Calculations on Si4CGe3 in R3m with r2SCAN yield a N(E) within ~0.4 eV of E$_{F}$ of 0.074 states/eV per atom.

With SCAN, we obtain for Ti2InN in P63/mmc a N(E) within ~0.4 eV of E$_{F}$ of 0.500 states/eV per atom.

With r2SCAN, we obtain for B substituting for C (next to 5 Hf and 1 Ti) in Hf2TiC3 in I4/mmm (1 in 15) a N(E) within ~0.4 eV of E$_{F}$ of 0.164 states/eV per atom.

With PBE, we obtain for Cr3Fe3Ir2 in P-6m2 a N(E) within ~0.4 eV of E$_{F}$ of 1.015 states/eV per atom.